Calculated properties

Compound; Theory; Formation energy [eV/atom]
CuAu-type In0.5Ga0.5As; DFT-PBEsol; -0.24